| Crystal | Space group | Case | Theory | Work function φ [eV] |
|---|---|---|---|---|
| Al4CuNi2Pt | P4mm | (110) surface plane, 4.1 Å slab | PBEsol | 4.80 |
| Al4MgPd5 | P4/mmm | (110) surface plane, 6.4 Å slab | HSE06 | 4.63 |
| Ag2In2MgSr | P-3m1 | (10-10) surface plane, 12.3 Å slab | r2SCAN | 4.15 |
| Al4LaY5 | P4/mmm | (101) surface plane, 10.5 Å slab | r2SCAN | 3.53 |